DFT results

Formula, Space group, Method, Result
KSnVCl6, P312, r2SCAN+U+rVV10, electron effective mass mn* (density of states) 4.1 m_e; effective conduction band density of states (300 K) 2.1e+20 cm^-3; E(next same-spin CB) − E(lowest CB) 1.54 eV; energy separation to the opposite-spin conduction band minimum 1.49 eV; mh* 1.8 m_e; valence-band density-of-states effective mass 1.8 m_e
Al2O3, Pbcn, DFT-r2SCAN, electron effective mass mn* (density of states) 0.38 m_e; effective conduction band density of states (300 K) 5.9e+18 cm^-3; energy separation between the two lowest conduction bands 2.68 eV; mh* 2.9 m_e; valence-band density-of-states effective mass 3.2 m_e; valence band effective density of states Nv at room temperature 1.5e+20 cm^-3
KSrCeCl6, P-31c, r2SCAN+U, electron effective mass mn* (density of states) 40 m_e; effective conduction band density of states (300 K) 6.3e+21 cm^-3; E(next same-spin CB) − E(lowest CB) 0.00 eV; energy separation to the opposite-spin conduction band minimum 0.82 eV; valence-band density-of-states effective mass 25 m_e; valence band effective density of states Nv at room temperature 3.1e+21 cm^-3
KAu(N3)4, C2/c, DFT-r2SCAN, electron effective mass mn* (density of states) 6.3 m_e; effective conduction band density of states (300 K) 4e+20 cm^-3; energy separation between the two lowest conduction bands 0.00 eV; mh* 6.5 m_e; valence-band density-of-states effective mass 12 m_e; valence band effective density of states Nv at room temperature 1e+21 cm^-3
LiNbO2, R3m, DFT-r2SCAN, electron effective mass mn* (density of states) 10 m_e; effective conduction band density of states (300 K) 8.1e+20 cm^-3; energy separation between the two lowest conduction bands 0.00 eV; mh* 0.72 m_e; valence-band density-of-states effective mass 0.76 m_e; valence band effective density of states Nv at room temperature 1.7e+19 cm^-3
Ba2Zr6BBr17, I4/m, r2SCAN+rVV10, electron effective mass mn* (density of states) 3.1 m_e; effective conduction band density of states (300 K) 1.4e+20 cm^-3; energy separation between the two lowest conduction bands 0.88 eV; mh* 2.5 m_e; valence-band density-of-states effective mass 12 m_e; valence band effective density of states Nv at room temperature 1e+21 cm^-3
CsSn, P-43n, DFT-r2SCAN, electron effective mass mn* (density of states) 4.5 m_e; effective conduction band density of states (300 K) 2.4e+20 cm^-3; energy separation between the two lowest conduction bands 0.00 eV; mh* 4.0 m_e; valence-band density-of-states effective mass 8.1 m_e; valence band effective density of states Nv at room temperature 5.8e+20 cm^-3
CrTcO4Cl, P-1, r2SCAN+U, electron effective mass mn* (density of states) 7.7 m_e; effective conduction band density of states (300 K) 5.3e+20 cm^-3; E(next same-spin CB) − E(lowest CB) 0.00 eV; mh* 7.0 m_e; valence-band density-of-states effective mass 6.3 m_e; valence band effective density of states Nv at room temperature 4e+20 cm^-3
NaReO2F4, P-421m, r2SCAN+rVV10, electron effective mass mn* (density of states) 22 m_e; effective conduction band density of states (300 K) 2.6e+21 cm^-3; energy separation between the two lowest conduction bands 0.00 eV; energy spacing of the two uppermost valence bands 0.00 eV
BaLaInSe4, P21/m, r2SCAN+rVV10, electron effective mass mn* (density of states) 0.52 m_e; effective conduction band density of states (300 K) 9.5e+18 cm^-3; energy separation between the two lowest conduction bands 0.88 eV; mh* 0.62 m_e; valence-band density-of-states effective mass 1.2 m_e; valence band effective density of states Nv at room temperature 3.4e+19 cm^-3
C18H13Cl2N3OS, P-1, r2SCAN+rVV10, electron effective mass mn* (density of states) 7.5 m_e; effective conduction band density of states (300 K) 5.2e+20 cm^-3; energy separation between the two lowest conduction bands 0.10 eV; mh* 33 m_e; valence-band density-of-states effective mass 14 m_e; valence band effective density of states Nv at room temperature 1.3e+21 cm^-3
HfTi2Pt4Sb4, I-42m, DFT-r2SCAN, electron effective mass mn* (density of states) 1.1 m_e; effective conduction band density of states (300 K) 2.9e+19 cm^-3; energy separation between the two lowest conduction bands 0.14 eV; mh* 1.0 m_e; valence-band density-of-states effective mass 3.3 m_e; valence band effective density of states Nv at room temperature 1.5e+20 cm^-3
ZnV3O8, P21/m, r2SCAN+U, electron effective mass mn* (density of states) 3.8 m_e; effective conduction band density of states (300 K) 1.9e+20 cm^-3; E(next same-spin CB) − E(lowest CB) 0.00 eV; energy separation to the opposite-spin conduction band minimum 0.19 eV; mh* 8.1 m_e; valence-band density-of-states effective mass 8.8 m_e
LaPuCd2Sb2O2, P4mm, DFT-r2SCAN, electron effective mass mn* (density of states) 10 m_e; effective conduction band density of states (300 K) 8.4e+20 cm^-3; E(next same-spin CB) − E(lowest CB) 0.06 eV; mh* 0.46 m_e; valence-band density-of-states effective mass 2.9 m_e; valence band effective density of states Nv at room temperature 1.3e+20 cm^-3
CaGdAgF6, P-6, DFT-r2SCAN, electron effective mass mn* (density of states) 0.71 m_e; effective conduction band density of states (300 K) 1.5e+19 cm^-3; E(next same-spin CB) − E(lowest CB) 0.49 eV; mh* 19 m_e; valence-band density-of-states effective mass 18 m_e; valence band effective density of states Nv at room temperature 2e+21 cm^-3
CaBeTeO5, C2/c, DFT-r2SCAN, electron effective mass mn* (density of states) 0.60 m_e; effective conduction band density of states (300 K) 1.2e+19 cm^-3; energy separation between the two lowest conduction bands 1.85 eV; mh* 2.6 m_e; valence-band density-of-states effective mass 2.6 m_e; valence band effective density of states Nv at room temperature 1.1e+20 cm^-3
Li2Sn2S3, C2/m, DFT-r2SCAN, electron effective mass mn* (density of states) 0.32 m_e; effective conduction band density of states (300 K) 4.4e+18 cm^-3; energy separation between the two lowest conduction bands 0.88 eV; mh* 0.66 m_e; valence-band density-of-states effective mass 0.66 m_e; valence band effective density of states Nv at room temperature 1.3e+19 cm^-3
C6H24F2N12O10P2, P1, r2SCAN+rVV10, electron effective mass mn* (density of states) 10 m_e; effective conduction band density of states (300 K) 8.1e+20 cm^-3; energy separation between the two lowest conduction bands 0.17 eV; mh* 14 m_e; valence-band density-of-states effective mass 13 m_e; valence band effective density of states Nv at room temperature 1.1e+21 cm^-3
Na3Dy2AcTe6, C2/m, r2SCAN+rVV10, electron effective mass mn* (density of states) 1.0 m_e; effective conduction band density of states (300 K) 2.5e+19 cm^-3; energy separation between the two lowest conduction bands 0.32 eV; mh* 0.78 m_e; valence-band density-of-states effective mass 1.3 m_e; valence band effective density of states Nv at room temperature 3.6e+19 cm^-3
K2ErBiTe4, P2/m, r2SCAN+rVV10, electron effective mass mn* (density of states) 0.48 m_e; effective conduction band density of states (300 K) 8.3e+18 cm^-3; energy separation between the two lowest conduction bands 0.45 eV; mh* 0.94 m_e; valence-band density-of-states effective mass 2.1 m_e; valence band effective density of states Nv at room temperature 7.8e+19 cm^-3
C13H10Cl5NO, P-1, r2SCAN+rVV10, electron effective mass mn* (density of states) 4.9 m_e; effective conduction band density of states (300 K) 2.7e+20 cm^-3; energy separation between the two lowest conduction bands 0.06 eV; mh* 22 m_e; valence-band density-of-states effective mass 11 m_e; valence band effective density of states Nv at room temperature 8.7e+20 cm^-3
ZnCo2Se4, Fd-3m, DFT-r2SCAN, electron effective mass mn* (density of states) 2.3 m_e; effective conduction band density of states (300 K) 8.8e+19 cm^-3; energy separation between the two lowest conduction bands 0.00 eV; mh* 2.3 m_e; valence-band density-of-states effective mass 5.2 m_e; valence band effective density of states Nv at room temperature 3e+20 cm^-3
K2Li4BiSb, Pmm2, r2SCAN+rVV10, electron effective mass mn* (density of states) 0.23 m_e; effective conduction band density of states (300 K) 2.8e+18 cm^-3; energy separation between the two lowest conduction bands 0.61 eV; mh* 0.40 m_e; valence-band density-of-states effective mass 0.82 m_e; valence band effective density of states Nv at room temperature 1.9e+19 cm^-3
PtGeS, Pca21, DFT-r2SCAN, electron effective mass mn* (density of states) 0.66 m_e; effective conduction band density of states (300 K) 1.3e+19 cm^-3; energy separation between the two lowest conduction bands 0.34 eV; mh* 0.43 m_e; valence-band density-of-states effective mass 1.2 m_e; valence band effective density of states Nv at room temperature 3.4e+19 cm^-3
CsTl3Se2, C2/m, r2SCAN+rVV10, electron effective mass mn* (density of states) 0.77 m_e; effective conduction band density of states (300 K) 1.7e+19 cm^-3; energy separation between the two lowest conduction bands 0.26 eV; mh* 1.0 m_e; valence-band density-of-states effective mass 1.9 m_e; valence band effective density of states Nv at room temperature 6.4e+19 cm^-3
C6H4Cl3CsN2O3, P21/m, r2SCAN+rVV10, electron effective mass mn* (density of states) 4.6 m_e; effective conduction band density of states (300 K) 2.5e+20 cm^-3; energy separation between the two lowest conduction bands 0.04 eV; mh* 2.8 m_e; valence-band density-of-states effective mass 3.3 m_e; valence band effective density of states Nv at room temperature 1.5e+20 cm^-3
Li2ZnSiSe4, I-4, DFT-r2SCAN, electron effective mass mn* (density of states) 1.0 m_e; effective conduction band density of states (300 K) 2.7e+19 cm^-3; energy separation between the two lowest conduction bands 0.05 eV; mh* 1.2 m_e; valence-band density-of-states effective mass 2.4 m_e; valence band effective density of states Nv at room temperature 9.2e+19 cm^-3
Na3Mn2TaS6, C2/m, DFT-r2SCAN, electron effective mass mn* (density of states) 2.2 m_e; effective conduction band density of states (300 K) 8.3e+19 cm^-3; E(next same-spin CB) − E(lowest CB) 0.32 eV; mh* 1.1 m_e; valence-band density-of-states effective mass 1.1 m_e; valence band effective density of states Nv at room temperature 2.9e+19 cm^-3
NaLiTcBr6, P-31c, r2SCAN+rVV10, electron effective mass mn* (density of states) 7.5 m_e; effective conduction band density of states (300 K) 5.1e+20 cm^-3; E(next same-spin CB) − E(lowest CB) 0.00 eV; mh* 8.3 m_e; valence-band density-of-states effective mass 9.0 m_e; valence band effective density of states Nv at room temperature 6.7e+20 cm^-3
LiGe2N3, Cmc21, DFT-r2SCAN, electron effective mass mn* (density of states) 0.32 m_e; effective conduction band density of states (300 K) 4.4e+18 cm^-3; energy separation between the two lowest conduction bands 1.86 eV; mh* 2.3 m_e; valence-band density-of-states effective mass 4.2 m_e; valence band effective density of states Nv at room temperature 2.1e+20 cm^-3
LiI, Fm-3m, r2SCAN+rVV10, electron effective mass mn* (density of states) 1.2 m_e; effective conduction band density of states (300 K) 3.2e+19 cm^-3; energy separation between the two lowest conduction bands 0.88 eV; mh* 1.0 m_e; valence-band density-of-states effective mass 6.9 m_e; valence band effective density of states Nv at room temperature 4.6e+20 cm^-3
K2SrPaS4, P2/m, r2SCAN+rVV10, electron effective mass mn* (density of states) 5.3 m_e; effective conduction band density of states (300 K) 3.1e+20 cm^-3; E(next same-spin CB) − E(lowest CB) 0.00 eV; energy separation to the opposite-spin conduction band minimum 0.24 eV; mh* 20 m_e; valence-band density-of-states effective mass 8.5 m_e